| formula | space group | system | functional | remark | surface energy σ [J m-2] |
|---|---|---|---|---|---|
| cubic intermetallic ZrNbFe4 | F-43m, cubic | (3 1 1) surface plane | r2SCAN | - | 2.52 |
| Hf2VIr3 | R-3m | (11-23) surface | r2SCAN | - | 2.45 |
| L12 NbRu3 | - | (2 1 1) surface plane | r2SCAN | - | 2.81 |
| monoclinic CdSnAsP | Cc, monoclinic | (1 1 0) surface plane | r2SCAN | - | 0.73 |
| tetragonal intermetallic NiAl2 | I4/mmm, tetragonal | (1 0 2) surface plane, no spin | r2SCAN | - | 1.78 |
| LiTaO2 | P63/mmc | (0001) surface | r2SCAN | may be polar | 2.16 |
| tetragonal intermetallic Zr3In | P4/mmm, tetragonal | (2 1 0) surface plane | r²SCAN+rVV10 | - | 1.88 |
| L12 Fe3Pt | - | (2 2 1) surface plane | r2SCAN | - | 2.14 |
| MnGaGe | P4/nmm | (001) surface | r2SCAN | - | 1.09 |
| orthorhombic K2Zn5As4 (potassium zinc arsenide) | Cmcm, orthorhombic | (1 0 0) surface plane | r²SCAN+rVV10 | - | 0.54 |
| monoclinic InTe5 (indium telluride) | Cm, monoclinic | (1 1 1) surface plane | r²SCAN+rVV10 | perhaps lowered by a distortion | 0.29 |
| orthorhombic NaPd2AuSi2 (sodium palladium gold silicide) | Imma, orthorhombic | (1 2 1) surface plane | r2SCAN | - | 0.89 |
| tetragonal AgMg2GaSe4 (silver magnesium gallium selenide) | I-42m, tetragonal | (1 1 0) surface plane | r2SCAN | - | 0.46 |
| monoclinic In3SbS6 | P21/m, monoclinic | (2 0 -1) surface plane | r²SCAN+rVV10 | - | 0.41 |
| orthorhombic LaCu2Sb2 (lanthanum copper antimonide) | Cmcm, orthorhombic | (1 3 0) surface plane | r²SCAN+rVV10 | - | 1.03 |
| triclinic Mn3Fe3(PO4)4 | P-1, triclinic | (0 2 -1) surface plane | r2SCAN | - | 0.59 |
| rhombohedral Li3Sn4Se8 (lithium tin selenide) | R-3m, rhombohedral | (11-23) surface plane | r²SCAN+rVV10 | - | 0.42 |
| monoclinic intermetallic Ca4Rh3 | C2/c, monoclinic | (1 1 -1) surface plane | r2SCAN | - | 0.79 |
| tetragonal Tl2CdGeTe4 | I-42m, tetragonal | (3 1 0) surface plane | r2SCAN | - | 0.23 |
| orthorhombic Rb4PbP2Se8 | Ibam, orthorhombic | (0 3 1) surface plane | r²SCAN+rVV10 | - | 0.31 |
| scheelite-type HfSiO4 | I41/a | (001) surface | r2SCAN | - | 1.19 |
| rhombohedral Li2BaMg2Ge2 (lithium barium magnesium germanide) | R-3m, rhombohedral | (0001) surface plane | r²SCAN+rVV10 | - | 0.85 |
| orthorhombic intermetallic Rb3AuSn4 | Pmmn, orthorhombic | (1 0 0) surface plane | r²SCAN+rVV10 | - | 0.34 |
| rhombohedral intermetallic Y3Rh4Hg | R-3m, rhombohedral | (01-15) surface plane | r2SCAN | - | 1.51 |
| monoclinic Ho2Ta2C3 (holmium tantalum carbide) | C2/m, monoclinic | (0 0 1) surface plane | r2SCAN | - | 1.94 |
| orthorhombic ScZr2N3 (scandium zirconium nitride) | Immm, orthorhombic | (1 0 3) surface plane | r2SCAN | - | 1.57 |
| hexagonal Zr5Sb3S | P63/mcm, hexagonal | (21-32) surface plane | PBEsol | - | 1.35 |
| Sc3SbO | Pm-3m | (100) surface | r²SCAN+rVV10 | - | 0.97 |
| Al2TeSe2 | Cc | (010) surface | r²SCAN+rVV10 | - | 0.45 |
| Hg2ZnSe3 | Imm2 | (132) surface | r²SCAN+rVV10 | - | 0.37 |
| monoclinic Mn5O8 (manganese oxide) | C2/m, monoclinic | (3 1 -1) surface plane | r2SCAN | - | 0.96 |
| orthorhombic intermetallic KAu3Cd2 | Cmcm, orthorhombic | (1 1 0) surface plane | r2SCAN | - | 0.54 |